Computed values

hydroxylated wurtzite ZnO(0001) (5.6 bridging OH/nm²), O atom (bonded to O and 2 Zn of the surface) of adsorbed atomic O, 0.92 nm⁻² coverage; r²SCAN on r²SCAN+rVV10 geometries (remark: the slab has an unscreened polarization field; a bond of the surface opens); Bader charge of O (ground state) -0.65 e